DFT results

freestanding WSe₂ monolayer with adsorbed MoCl₅, coverage 0.66 per nm², intact; rev-vdW-DF2//r2SCAN+rVV10 (remark: not checked against measurements; the gap nearly closes, so it's sensitive to the cell and method); E_ads (negative for stable adsorption): -0.54 eV
AlH(CH₃)₂ adsorbed on the Al-terminated NiAl(100) surface; rev-vdW-DF2 (remark: this method missed its lab check; some starts fell apart, so it may be short-lived); adsorption energy (negative values indicate binding): -2.17 eV; formation energy referenced to solid Al and gas-phase CH₄ and H₂: -0.38 eV
acetic acid adsorbed on bare amorphous HfO2, coverage 0.84 per nm², intact; ωB97M-V//r2SCAN+rVV10 (remark: not checked against measurements; one small patch, and a learned potential made the glass; at best metastable, as a reacted form is lower in r2SCAN+rVV10); E_ads (negative for stable adsorption): -2.02 eV
OH on GaN(0001) with 0.75 Cl per top Ga atom, coverage 0.95 per nm², intact; rev-vdW-DF2//r2SCAN+rVV10 (remark: not checked against measurements; the slab has an unscreened polarization field; at best metastable, as a reacted form is lower in r2SCAN+rVV10); E_ads (negative for stable adsorption): -1.72 eV
Ru(C6H6)(chd) adsorbed on Ru(10-15) precovered with 1.2 chd per nm², 1.69 nm² cell, chd: 1,3-cyclohexadiene; RPBE//rev-vdW-DF2 (remark: the same calculation in rev-vdW-DF2 missed its lab check on clean surfaces; an adsorbate's ring lies on the surface, and has nearly left its metal); adsorption energy (negative values indicate binding): -0.21 eV
IrCl(CO)₃ adsorbed on the Ir(111) surface precovered with 3.9 × 10^14 C₂H₅/cm², 1.03 nm² cell; optB88-vdW//rev-vdW-DF2 (remark: the same calculation in rev-vdW-DF2 missed its lab check on clean surfaces; the layer rearranges into a higher form than its reference, and a lower one may exist; an adsorbed state may be short-lived; it may split as it lands); adsorption energy (negative values indicate binding): -2.51 eV; change in adsorbate binding energy from the clean surface (positive = weakened, negative = strengthened): 0.73 eV
Hf(NMe2)4 adsorbed on hydroxylated monoclinic ZrO2(-111), with 2.3 terminal OH, 2.3 bridging OH and 2.3 H2O per nm², coverage 0.75 per nm², intact; RPBE-D3//r2SCAN+rVV10 (remark: not checked against measurements; partly dissociated, with a bond stretched by over 18%; at best metastable, as a reacted form is lower in r2SCAN+rVV10; a bond of the surface opens); E_ads (negative for stable adsorption): -1.12 eV
HI adsorbed on the Mo(110) surface precovered with 12.5 × 10^14 CO/cm², 1.12 nm² cell; rev-vdW-DF2 (remark: this method missed its lab check on clean surfaces); adsorption energy (negative values indicate binding): -0.15 eV